substrate-free HfO2 film with a thickness of 6 cation layers, cut parallel to the (111) plane of the polar Pca21 crystal, P ∥ c, 1 × (OH⁻ at +P, H⁺ at −P), 2 La_Hf + 1 V_O per 45 Å² cell, dopants mid-film by one-shot HSE06 on r²SCAN+rVV10 orbitals and geometries (remark: not checked against measurements) → La solution energy with hexagonal La2O3 as reactant and monoclinic HfO2 as product 0.362 eV per La
free-standing TiO2(110) thin film (rutile, P42/mnm, 6 cation layers), 2×1 cell, bare, 1 La_Ti + 1 H_i per 38 Å² cell, dopants in the outermost cation layer by PBEsol on r²SCAN+rVV10 geometries (remark: not checked against measurements) → solution energy (taking up hexagonal La2O3 and H2O and giving off rutile TiO2) -0.224 eV per La, dopant-induced shift in the vacuum-level step ΔE_vac (dopant side minus far side) -2.60 eV